formula & symmetry & system & measured & method & calculated band gap [eV] \\
\hline
C$_9$H$_5$N & P$\bar{1}$ & - & - & HSE06+D3(BJ) & 3.93 \\
GaIn$_3$AlN$_5$ & R3m & uniaxially strained by -2.25% along [11$\bar{2}$0], zero transverse strain & - & optPBE-vdW & 0.16 \\
cadmoselite (cadmium(II) selenide) & - & -1.2% axial strain in the [1$\bar{1}$00] direction & unstrained CdSe (hexagonal, P63mc): band gap 1.74 eV & optB88-vdW & 0.40 \\
Li$_4$OBr$_2$ & I4/mmm & under biaxial strain of +1% in the (110) plane & - & DFT-r2SCAN & 5.39 \\
CoNi$_5$O$_8$ & F$\bar{4}$3m & - & - & mBEEF & 0.00 \\
C$_{10}$H$_4$Cl$_2$N$_2$S & P$\bar{1}$ & at a pressure of 3 GPa & - & B1WC & 2.17 \\
RbLi2InF6 & R-3 & - & - & evGW0@r2SCAN & 10.14 \\
Ba$_2$InBi$_5$ & I4mm & - & - & DFT-PBEsol & 0.00 \\